DFT results

crystal  case  theory  remark  Bader charge of the reacting O atom at the transition state [e]  Bader charge of the reacting H atom at the transition state [e]  Bader charge of the reacting Mo atom at the transition state [e]  Bader charge of the reacting Cl atom at the transition state [e]
amorphous SiO₂ surface bearing 4.1 OH groups per nm²  reaction O-H* + MoCl5 → O-MoCl4* + HCl at a full inhibitor layer of phenol (bound by phenol + OH* → C6H5O* + H2O; 4.1 per nm²), less one molecule per cell,, 1.45 nm² supercell  r²SCAN+rVV10  one patch of a glass that a learned potential made; the slab has a lower form  -1.41  0.48  2.14  -0.45